DFT results

Q: What does r2SCAN+rVV10//rev-vdW-DF2 give for the reaction HCOOH* → HCO* + OH* on Ru(10-15) precovered with 1.2 dmbd per nm² (1.69 nm² cell, dmbd: 2,3-dimethylbutadiene) (remark: the same calculation in rev-vdW-DF2 missed its lab check on clean surfaces' barriers; any barrier to entering the layer is left out)?
A: The TS energy vs. gas-phase reactant is -1.14 eV.

Q: What does optB88-vdW//rev-vdW-DF2 give for IrF6(a) → IrF5(a) + F(a) on the Ir(211) surface with a preadsorbed fluorine density of 11.0 atoms/nm² (slab area 1.09 × 10⁻¹⁴ cm² per cell) (remark: the same calculation in rev-vdW-DF2 missed its lab check on clean surfaces' barriers; the barrier may be too high, as the path starts above the reactants' lowest state; the layer rearranges into a higher form than its reference, and a lower one may exist; a lower path, on which other bonds change too, may exist)?
A: The TS energy vs. gas-phase reactant is 0.26 eV.

Q: What does rev-vdW-DF2 give for the reaction HI* → H* + I* on Mo(110) precovered with 1.7 PhEt per nm² (1.75 nm² cell, PhEt: ethylbenzene) (remark: this method missed its lab check on clean surfaces' barriers; the search may have missed a lower arrangement of the layer; any barrier to entering the layer is left out; the saddle is mainly another motion than the bond's breaking)?
A: The TS energy vs. gas-phase reactant is -0.83 eV.

Task: estimate the r2SCAN+rVV10//rev-vdW-DF2 result for the reaction Ti(CH3)2Cp2* → Ti(CH3)Cp2* + CH3* on Si-terminated C54-TiSi2(111) precovered with 13.2 H per nm² (slab area 1.82 × 10⁻¹⁴ cm² per cell) (remark: the same calculation in rev-vdW-DF2 missed its lab check on clean surfaces' barriers; the layer has a lower arrangement that the search missed; the surface itself rearranges; counts from the reactant's rearranged layer; the top may be too high, as its layer is in a higher form than the reactant's; the search may have missed a lower arrangement of the layer; may include a further rebuilding of the surface; any barrier to entering the layer is left out; only an estimate, as no saddle converged).
Answer: TS energy vs. gas-phase reactant 0.30 eV